Computed values

| crystal | space group | method | theoretical E_g [eV] |
|---|---|---|---|
| SrGeSe₃ | No. 12 | r2SCAN+rVV10 | 1.47 |
| RbHS₃ | No. 4 | DFT-HSE06 | 2.98 |
| Zr₄CoNiBi₂ | No. 6 | DFT-r2SCAN | 0.00 |
| KBeScF₆ | No. 11 | DFT-HSE06 | 8.68 |
| Lu₂GeI₂ | No. 166 | DFT-HSE06 | 0.55 |
| Li₂TaNbO₆ | No. 146 | DFT-HSE06 | 5.11 |
| Rb2NbCl6 | I4/mmm | DFT-HSE06 | 1.58 |
| BaMnV2O8 | C2/m | DFT-HSE06 | 3.38 |
| BaPtCu₂ | No. 160 | DFT-r2SCAN | 0.00 |
| VCuGaAl | No. 47 | DFT-r2SCAN | 0.00 |
| Mg₂IrB₆ | No. 55 | DFT-r2SCAN | 0.00 |
| Sc₄P₂Se | No. 166 | DFT-r2SCAN | 0.00 |